DFT results

At the r²SCAN+rVV10 level, CoMo₃Te₄ (P-1) shows a V/N of 23.5 Å³/atom.
According to the relaxation of a second structure type (r²SCAN), SnGeAs2 (I-42d) has a computed band gap Eg in the α-NaFeO₂-type structure with the functional used of 0.00 eV.
At the r²SCAN+U level, V₂MoO₄ (P4₁22) shows a net spin moment of 0.29 Bohr magnetons per atom.
At the r2SCAN meta-GGA level, MgZn₃S₄ (R3m) shows a net spin moment of 0.00 Bohr magnetons per atom.
According to r²SCAN+U, CaTi₂O₄ (Pnma) has a net spin moment of 0.00 Bohr magnetons per atom.
According to r2SCAN meta-GGA, Mo3N4 (Pmma) has an E_form of -0.52 eV atom⁻¹.
At the r2SCAN meta-GGA level, TaCo3 (R-3m) shows a ρ_calc of 12.54 g/cm^3, an energy above the convex hull of competing phases of 21 meV/atom, a cohesive energy of 5.62 eV atom⁻¹ and a DOS at EF of 0.75 per eV per atom. Measurements on TaCo3 (α, Cu3Au type, Pm-3m) find a density of 12.25 g/cm³ (X-ray density, metastable phase, X-ray diffraction).
According to r2SCAN meta-GGA, TaRe₂Si (Fm-3m) has a compression modulus of 299 GPa.
At the r2SCAN meta-GGA level, YHfGe₂N₅ (Cmcm) shows an E_form of -0.78 eV atom⁻¹.
According to r2SCAN meta-GGA, Ti₅Mn₇Sn₄ (310) (P-43m) has an E_surf of 1.53 J/m^2.
According to r2SCAN meta-GGA, Ra₂Mn₃CuAs₃Te (P4/nmm) has a V/N of 25.0 Å³/atom.
According to r2SCAN meta-GGA, CaMg3Cd2Bi2Sb2 (P2/m) has a V/N of 28.5 Å³/atom.